Calculated properties

Crystal  Symmetry  Method  Remark  Magnetization M [μB per atom]
LuCuS₂ (lutetium copper sulfide)  R3̄m, #166  HSEsol  -  0.00
Hg9Te8  P3m1  r²SCAN  -  0.00
CaHfO3  R3c  PBE0  -  0.00
TmMg₅Tl₃ intermetallic  Fmm2, #42  r²SCAN  4f moments left out  0.00
zinc(II) chloride (ZnCl₂)  P4₂/nmc, #137  r²SCAN  -  0.00
AcCoO₃ (actinium cobalt oxide)  R3̄c, #167  r²SCAN  -  0.40
BiSbF₆  P1, #1  PBE0  -  0.00
NbV2O7  R-3m  r²SCAN  -  0.10